[DFT-r2SCAN] amorphous-phase Ga2O3, Ga atom (neighbours O at 1.81, 1.85, 1.88 and 1.92 Å; nearest metal Ga at 2.99 Å; 1.99 Å from the defect) at an O vacancy (charge +2; the missing O was bonded to 3 Ga; nearest metals Ga at 2.0 Å, Ga at 2.2 Å, Ga at 2.6 Å, Ga at 3.1 Å and Ga at 3.4 Å) (remark: such values missed their lab check; a learned potential made the glass): quadrupole coupling C_Q of ⁷¹Ga = 17.1 MHz, field-gradient asymmetry η = 0.62
[LAK on r2SCAN geometries] amorphous Ga-Zn oxide (Ga:Zn = 1:1), Ga atom (bonded to 4 O; 3.44 Å from the defect) at an O vacancy (charge 0; the missing O was bonded to 2 Ga and 1 Zn; nearest metals Zn at 1.4 Å, Ga at 1.7 Å, Ga at 3.0 Å, Ga at 3.1 Å and Ga at 3.4 Å) (remark: such values missed their lab check; a learned potential made the glass): quadrupole coupling C_Q of ⁷¹Ga = 13.6 MHz
[DFT-r2SCAN] a-In–Ga–Zn–O with cation ratio In:Ga:Zn = 1:2:1, Ga atom (bonded to 4 O; 3.96 Å from the defect) at an O vacancy (charge +2; the missing O was bonded to 2 Ga and 1 Zn; nearest metals Ga at 1.9 Å, Zn at 2.3 Å, Ga at 2.6 Å, Zn at 3.2 Å and Zn at 3.2 Å) (remark: such values missed their lab check; a learned potential made the glass): quadrupole coupling C_Q of ⁷¹Ga = -19.7 MHz, field-gradient asymmetry η = 0.69
[LAK on r2SCAN geometries] a-In–Ga–Zn–O with cation ratio In:Ga:Zn = 1:3:2, Ga atom (bonded to 5 O at 1.87 to 2.02 Å), melt-quench model no. 8, without defects (remark: such values missed their lab check; a learned potential made the glass): quadrupole coupling C_Q of ⁷¹Ga = 9.6 MHz